1. HfB2 [P6/mmm], Re solute, rich limits set by the pure elements or spontaneous vacancies, ignoring other compounds: RPBE on r²SCAN geometries (remark: not checked against measurements; may not be converged with the cell's size; this route is in doubt) equilibrium activation energy of diffusion as an interstitial, from its most stable site (Hf-rich) 10.39 eV, equilibrium activation energy of diffusion as an interstitial, from its most stable site (B-rich) 13.32 eV
2. Nb4N3 [I4/mmm], Au solute, rich limits set by the pure elements or spontaneous vacancies, ignoring other compounds: PBEsol on r²SCAN geometries (remark: not checked against measurements) equilibrium activation energy of diffusion as an interstitial, from its most stable site (Nb-rich) 4.83 eV, equilibrium activation energy of diffusion as an interstitial, from its most stable site (N-rich) 6.86 eV
3. MoC [P-6m2], dissolved Na, rich limits set by the pure elements or spontaneous vacancies, ignoring other compounds: optB86b-vdW on r²SCAN geometries (remark: not checked against measurements) equilibrium activation energy of diffusion as an interstitial, from its most stable site (Mo-rich) 5.32 eV, equilibrium activation energy of diffusion as an interstitial, from its most stable site (C-rich) 5.77 eV
4. Ta2N [P-31m], Na solute, rich limits set by the pure elements or spontaneous vacancies, ignoring other compounds: DFT-r2SCAN (remark: not checked against measurements) equilibrium activation energy of diffusion as an interstitial, from its most stable site (Ta-rich) 7.05 eV, equilibrium activation energy of diffusion as an interstitial, from its most stable site (N-rich) 8.60 eV
5. NbSi2 [P6222], Cr solute, rich limits set by the pure elements or spontaneous vacancies, ignoring other compounds: RPBE on r²SCAN geometries (remark: not checked against measurements) equilibrium activation energy of diffusion as an interstitial, from its most stable site (Nb-rich) 3.23 eV, equilibrium activation energy of diffusion as an interstitial, from its most stable site (Si-rich) 4.61 eV
6. TaN [P-6m2], Cr solute, rich limits set by the pure elements or spontaneous vacancies, ignoring other compounds: optB86b-vdW on r²SCAN geometries (remark: not checked against measurements) equilibrium activation energy of diffusion as an interstitial, from its most stable site (Ta-rich) 9.72 eV, equilibrium activation energy of diffusion as an interstitial, from its most stable site (N-rich) 12.39 eV
7. Ta4N5 [I4/m], Hf solute, rich limits set by the pure elements or spontaneous vacancies, ignoring other compounds: optB86b-vdW on r²SCAN geometries (remark: not checked against measurements) equilibrium activation energy of diffusion as an interstitial, from its most stable site (Ta-rich) 5.92 eV, equilibrium activation energy of diffusion as an interstitial, from its most stable site (N-rich) 8.47 eV
8. RhSi [Pnma], W solute, rich limits set by the pure elements or spontaneous vacancies, ignoring other compounds: RPBE on r²SCAN geometries (remark: not checked against measurements) equilibrium activation energy of diffusion as an interstitial, from its most stable site (Rh-rich) 3.46 eV, equilibrium activation energy of diffusion as an interstitial, from its most stable site (Si-rich) 4.51 eV
9. ZrB2 [P6/mmm], dissolved Ag, rich limits set by the pure elements or spontaneous vacancies, ignoring other compounds: DFT-r2SCAN (remark: not checked against measurements; may not be converged with the cell's size; this route is in doubt) equilibrium activation energy of diffusion as an interstitial, from its most stable site (Zr-rich) 9.63 eV, equilibrium activation energy of diffusion as an interstitial, from its most stable site (B-rich) 10.82 eV
10. RuSi [Pm-3m], dissolved W, rich limits set by the pure elements or spontaneous vacancies, ignoring other compounds: RPBE on r²SCAN geometries (remark: not checked against measurements) equilibrium activation energy of diffusion as an interstitial, from its most stable site (Ru-rich) 8.24 eV, equilibrium activation energy of diffusion as an interstitial, from its most stable site (Si-rich) 8.71 eV
11. VN [P-6m2], Na solute, rich limits set by the pure elements or spontaneous vacancies, ignoring other compounds: PBEsol on r²SCAN geometries (remark: not checked against measurements; a structure wasn't relaxed in its final electronic state; this route is in doubt) equilibrium activation energy of diffusion as an interstitial, from its most stable site (V-rich) 6.66 eV, equilibrium activation energy of diffusion as an interstitial, from its most stable site (N-rich) 9.42 eV
12. NbN [P-6m2], dissolved Cd, rich limits set by the pure elements or spontaneous vacancies, ignoring other compounds: DFT-r2SCAN (remark: not checked against measurements; a structure wasn't relaxed in its final electronic state; a lower, disordered structure isn't counted; this route is in doubt) equilibrium activation energy of diffusion as an interstitial, from its most stable site (Nb-rich) 10.77 eV, equilibrium activation energy of diffusion as an interstitial, from its most stable site (N-rich) 13.42 eV
13. W [Pm-3n], Si solute: DFT-r2SCAN (remark: this method missed its lab check) equilibrium activation energy of diffusion as an interstitial, from its most stable site 5.38 eV
14. Ni3Si [Pm-3m], Au solute, rich limits set by the pure elements or spontaneous vacancies, ignoring other compounds: optB86b-vdW on r²SCAN geometries (remark: not checked against measurements) equilibrium activation energy of diffusion as an interstitial, from its most stable site (Ni-rich) 4.72 eV, equilibrium activation energy of diffusion as an interstitial, from its most stable site (Si-rich) 5.10 eV
15. HfN [Fm-3m], dissolved Mg, rich limits set by the pure elements or spontaneous vacancies, ignoring other compounds: PBEsol on r²SCAN geometries (remark: not checked against measurements) equilibrium activation energy of diffusion as an interstitial, from its most stable site (Hf-rich) 10.88 eV, equilibrium activation energy of diffusion as an interstitial, from its most stable site (N-rich) 12.78 eV
16. ZrSi2 [Cmcm], dissolved Cr, rich limits set by the pure elements or spontaneous vacancies, ignoring other compounds: DFT-r2SCAN (remark: not checked against measurements) equilibrium activation energy of diffusion as an interstitial, from its most stable site (Zr-rich) 3.50 eV, equilibrium activation energy of diffusion as an interstitial, from its most stable site (Si-rich) 3.30 eV
17. Ni2Si [Pnma], Ru solute, rich limits set by the pure elements or spontaneous vacancies, ignoring other compounds: RPBE on r²SCAN geometries (remark: not checked against measurements) equilibrium activation energy of diffusion as an interstitial, from its most stable site (Ni-rich) 4.38 eV, equilibrium activation energy of diffusion as an interstitial, from its most stable site (Si-rich) 5.15 eV
18. V2N [P-31m], Fe solute, rich limits set by the pure elements or spontaneous vacancies, ignoring other compounds: optB86b-vdW on r²SCAN geometries (remark: not checked against measurements) equilibrium activation energy of diffusion as an interstitial, from its most stable site (V-rich) 3.13 eV, equilibrium activation energy of diffusion as an interstitial, from its most stable site (N-rich) 4.77 eV
19. Mo2C [Pbcn], Ir solute, rich limits set by the pure elements or spontaneous vacancies, ignoring other compounds: optB86b-vdW on r²SCAN geometries (remark: not checked against measurements; a lower, disordered structure isn't counted; this route is in doubt) equilibrium activation energy of diffusion as an interstitial, from its most stable site (Mo-rich) 4.97 eV, equilibrium activation energy of diffusion as an interstitial, from its most stable site (C-rich) 5.25 eV
20. TiB2 [P6/mmm], Ta solute, rich limits set by the pure elements or spontaneous vacancies, ignoring other compounds: PBEsol on r²SCAN geometries (remark: not checked against measurements; may not be converged with the cell's size; this route is in doubt) equilibrium activation energy of diffusion as an interstitial, from its most stable site (Ti-rich) 14.32 eV, equilibrium activation energy of diffusion as an interstitial, from its most stable site (B-rich) 17.71 eV
21. MoP [P-6m2], Si solute, rich limits set by the pure elements or spontaneous vacancies, ignoring other compounds: PBEsol on r²SCAN geometries (remark: not checked against measurements) equilibrium activation energy of diffusion as an interstitial, from its most stable site (Mo-rich) 6.38 eV, equilibrium activation energy of diffusion as an interstitial, from its most stable site (P-rich) 4.86 eV
22. TiSi2 [Cmcm], Re solute, rich limits set by the pure elements or spontaneous vacancies, ignoring other compounds: RPBE on r²SCAN geometries (remark: not checked against measurements) equilibrium activation energy of diffusion as an interstitial, from its most stable site (Ti-rich) 4.93 eV, equilibrium activation energy of diffusion as an interstitial, from its most stable site (Si-rich) 4.72 eV
23. Zr [P63/mmc], Fe solute: optB86b-vdW on r²SCAN geometries (remark: the same calculation in r2SCAN missed its lab check) equilibrium activation energy of diffusion as an interstitial, from its most stable site 0.37 eV
24. WC [P-6m2], Cd solute, rich limits set by the pure elements or spontaneous vacancies, ignoring other compounds: optB86b-vdW on r²SCAN geometries (remark: not checked against measurements) equilibrium activation energy of diffusion as an interstitial, from its most stable site (W-rich) 9.66 eV, equilibrium activation energy of diffusion as an interstitial, from its most stable site (C-rich) 10.15 eV
25. Pd2Si [P-62m], In solute, rich limits set by the pure elements or spontaneous vacancies, ignoring other compounds: RPBE on r²SCAN geometries (remark: not checked against measurements) equilibrium activation energy of diffusion as an interstitial, from its most stable site (Pd-rich) 4.47 eV, equilibrium activation energy of diffusion as an interstitial, from its most stable site (Si-rich) 2.81 eV
26. Ta2C [P-3m1], Cd solute, rich limits set by the pure elements or spontaneous vacancies, ignoring other compounds: PBEsol on r²SCAN geometries (remark: not checked against measurements) equilibrium activation energy of diffusion as an interstitial, from its most stable site (Ta-rich) 7.85 eV, equilibrium activation energy of diffusion as an interstitial, from its most stable site (C-rich) 8.85 eV
27. ZrC [Fm-3m], Ta solute, rich limits set by the pure elements or spontaneous vacancies, ignoring other compounds: optB86b-vdW on r²SCAN geometries (remark: not checked against measurements) equilibrium activation energy of diffusion as an interstitial, from its most stable site (Zr-rich) 10.72 eV, equilibrium activation energy of diffusion as an interstitial, from its most stable site (C-rich) 11.91 eV
28. Mo3Si [Pm-3n], Ru solute, rich limits set by the pure elements or spontaneous vacancies, ignoring other compounds: PBEsol on r²SCAN geometries (remark: not checked against measurements) equilibrium activation energy of diffusion as an interstitial, from its most stable site (Mo-rich) 7.10 eV, equilibrium activation energy of diffusion as an interstitial, from its most stable site (Si-rich) 7.49 eV
29. IrSi [Pnma], Pd solute, rich limits set by the pure elements or spontaneous vacancies, ignoring other compounds: optB86b-vdW on r²SCAN geometries (remark: not checked against measurements) equilibrium activation energy of diffusion as an interstitial, from its most stable site (Ir-rich) 3.31 eV, equilibrium activation energy of diffusion as an interstitial, from its most stable site (Si-rich) 4.60 eV
30. W2C [P-31m], Os solute, rich limits set by the pure elements or spontaneous vacancies, ignoring other compounds: PBEsol on r²SCAN geometries (remark: not checked against measurements) equilibrium activation energy of diffusion as an interstitial, from its most stable site (W-rich) 5.46 eV, equilibrium activation energy of diffusion as an interstitial, from its most stable site (C-rich) 5.56 eV